Computed values

Compound & Symmetry & Case & Theory & Lowest q = 0 optical phonon frequency ν_opt (minus sign if imaginary) [cm-1] \\
\hline
LaAuGa2 & R-3m & -1.5% biaxial strain in the (0001) plane & PBEsol & 76.07 \\